First-principles data

[r2SCAN+rVV10] hydroxylated (010) surface of β-Ga₂O₃ with terminal and bridging OH densities of 5.8 and 5.8 nm⁻² respectively, band of the O-H stretch of hydrogen-bonded OH bonded to Ga (2 modes per cell), 1.4 nm² cell (remark: such values missed their lab check in r2SCAN+rVV10; noisy force constants): harmonic vibrational frequency (intensity-weighted average) = 3555 1/cm, ν̃_harm with H replaced by ²H = 2588 1/cm
[r2SCAN+rVV10] atomic F adsorbed on fluorinated rutile SnO2(110), with 4.7 terminal F and 4.7 bridging F per nm², coverage 0.78 per nm² (remark: not checked against measurements; depends on the slab's thickness): binding energy to the surface (negative if bound) = -0.56 eV, adsorption energy referenced to half a gas-phase F₂ molecule = 0.30 eV
[rev-vdW-DF2] HCOOH adsorbed on bare cubic TaN(100), distorted, coverage 0.65 per nm², reacted: split into CHO2 (on Ta) and H (on N), 1 O-H bond opened (remark: the same calculation in r2SCAN+rVV10 missed its lab check; the thin slab distorts; the surface is metastable, as it has a lower form; other products may be lower): reactive adsorption energy from the gas (negative if exothermic) = -2.73 eV
[r2SCAN+rVV10] a free-standing (001) film of 4 cation layers cut from polar orthorhombic (Pca21) ZrO2, polar axis c, with 1 × (F⁻ added on the positive face and O replaced by F on the negative face) per 27 Å² cell (remark: not checked against measurements): E_surf (mean of both faces, relative to the crystal and free HF and H2O at 0 K) = 1.18 J m⁻², formation energy relative to bulk monoclinic P21/c and gas-phase HF and H₂O at 0 K = 526.1 meV per cation, bulk energy difference ΔE, parent phase minus monoclinic (P21/c) phase = 34.8 meV per cation, vacuum-level shift on going from the negatively to the positively polarised face = -1.13 eV
[RPBE//rev-vdW-DF2] atomic I adsorbed on Al/Sc-terminated Al3Sc(111) precovered with 12.1 N per nm², 1.16 nm² cell (remark: the same calculation in rev-vdW-DF2 missed its lab check on clean surfaces; the surface itself rearranges; the layer has a lower arrangement that the search missed; may include a further rebuilding of the surface): ΔE_ads (negative for stable adsorption) = -2.88 eV, adsorption energy difference from the bare surface (positive if weaker) = -0.36 eV
[r2SCAN+rVV10] (Mg, Ti)-codoped w-AlN with Mg on 25% and Ti on 25% of cation sites, stress-free, one quasi-random Al24Mg12Ti12N48 cell: effective coordination number around N = 3.8, mean bond length around N = 1.929 Å
[DFT-r2SCAN] 4H-SiC (P63mc) with Sb on 6.25% of the C sites (3.0×10²¹ cm⁻³), periodic array of neutral dopants, site beside 4 Si (hexagonal), at the undoped r2SCAN lattice, site symmetry 3m, no spin-orbit coupling (remark: not checked against measurements; another form is close in energy, and other methods may prefer it; the valence band edge is ill-defined): calculated mean energy of the third-lowest minority-spin impurity band in the gap (above the valence band edge) = 2.14 eV, calculated bottom of the third-lowest minority-spin impurity band in the gap (above the valence band edge) = 1.66 eV, calculated top of the third-lowest minority-spin impurity band in the gap (above the valence band edge) = 2.62 eV, filling of the third-lowest minority-spin impurity band in the gap = 17 %, share on Sb of the third-lowest minority-spin impurity band in the gap = 18 %, share on Sb's neighbors of the third-lowest minority-spin impurity band in the gap = 29 %
[r2SCAN + a Boltzmann size-effect model] TaPd₂ [#71], (101) top surface, current along [010], single crystal with fully diffuse surfaces (remark: not checked against measurements; its bulk resistivity comes from a calculation that missed its lab check): resistivity of a 5 nm wide square wire at 295 K = 29.6 uOhm cm, resistivity of a 10 nm wide square wire at 295 K = 20.9 uOhm cm, resistivity of a 20 nm wide square wire at 295 K = 16.5 uOhm cm
[r2SCAN-D4//ωB97X-D3(BJ)] gas-phase dissociative electron attachment e⁻ + SiCl3(OSiMe3) → SiCl3 + OSiMe3⁻ (remark: not checked against measurements): thermodynamic energy threshold E_thr at 0 K = 2.77 eV
[HISS] interstitial oxygen near the interface between amorphous HfO₂ and the underlying amorphous InGaZnO₄, 3.9 Å into the amorphous HfO2 from interface 1, bonded to 3 Hf + 1 O at charge +2, bonded to 3 Hf at charge -2 (remark: one site in one model; a metastable level in HSE06; includes a wider rearrangement of the stack; the defect moves or rebonds away from this site; not converged with the cell's size; its depth differs with its charge; the same calculation in HSE06 missed its lab check): Fermi level above the amorphous InGaZnO₄ VBM at which charge states 0 and -2 have equal formation energy = 2.15 eV, Fermi level above the amorphous InGaZnO₄ VBM at which charge states -1 and -2 have equal formation energy = 1.12 eV
[DFT-HSE06] beta-Si3N4 [P63/m], vacancy of N next to a vacancy of Si, in its lowest form at each charge (remark: not checked against measurements): V_rel (q = -3, EF = VBM) = -1.3 Å³, ΔV_rel (q = -3, EF = EC) = -7.9 Å³, slope of defect formation energy vs. (001) biaxial tensile strain, charge state -3, Fermi level at VBM = 146 meV/%, strain derivative of the defect formation energy for uniaxial stress along [100] (tensile strain positive), charge state -3, EF at the VBM, minimum over defect orientations = -46 meV/%, formation energy change per unit tensile strain under [100] uniaxial stress, highest value over orientations, q = -3, EF at the valence band maximum = 98 meV/%
[r2SCAN+rVV10] clean (110)-oriented NiAl surface, reaction MoCl5 → MoCl4* + Cl*, 0.92 nm² cell (remark: not checked against measurements): energy of the adsorbed products relative to the separated reactants, with surface annealing = -3.84 eV
[DFT-HSE06] GeSi₃ [#115], Gd substituting for Si, an ordered alloy, on the 2g site with 2 Si + 2 Ge neighbours at a mean 2.38 Å (remark: a charge may not be stable; unreliable, as a larger cell changes the relaxation energy greatly; this method missed its lab check on levels): structural relaxation energy after a defect of charge 0 captures an electron = 0.39 eV, average phonon energy ⟨ħω⟩ for electron trapping at a defect of charge 0 = 13 meV
[LAK on r2SCAN geometries] amorphous 10:1:1 indium-gallium-zinc oxide, O atom (bonded to 3 In and 1 Zn at 1.94 to 2.22 Å), defect-free, quenched sample 2 (remark: such values missed their lab check; a learned potential made the glass): ¹⁷O NMR quadrupolar coupling parameter C_Q = -2.14 MHz
[ωB97M-V/C-PCM//B3LYP-D4] aqueous reaction in which F⁻ breaks the Ge-Ge bond of the Ge model cluster GeF₃-GeH₃, 3 further explicit waters, etchant at 1 mol/L, associative path (remark: this method missed its lab check; ωB97M-V's barriers for Ge and SiGe are far above those from measured etch rates): maximum Gibbs energy rise from the reactants or any minimum to a later transition state at 25 °C = 141.2 kJ/mol, decadic logarithm of the Eyring–Polanyi rate per bond in s⁻¹ at 25 °C with etchant at 1 mol dm⁻³ = -11.9
[HSE06 ΔSCF on r2SCAN+rVV10 geometries] amorphous SiO₂ surface at a coverage of 4.1 OH per nm², C atom (in CO2; bonded to 2 O, and to O of the surface) of reacted CO2 (inserted into a surface Si-O bond), coverage 0.69 per nm² (remark: its lab check passed, but had no case like this; one small patch, and a learned potential made the glass; the surface is metastable, as it has a lower form; other products may be lower; less sure, as electrons probably drifted into a level that the hole pulls down): BE(C 1s) relative to E_vac of the surface prior to adsorption (single-line experimental calibration) = 297.01 eV